compound; theory; remark; static dielectric constant
amorphous Ta0.41Y0.34Hf0.25O2.035; r2SCAN; a learned potential made the glass; 18.5
amorphous Si0.42Al0.34Sr0.24O1.59; r2SCAN; a learned potential made the glass; 7.21
amorphous Hf0.59Nb0.2Ti0.11Al0.1O2.05; r2SCAN; a learned potential made the glass; 18.2
amorphous Nb0.54Ta0.37Hf0.09O2.455; r2SCAN; a learned potential made the glass; 21.9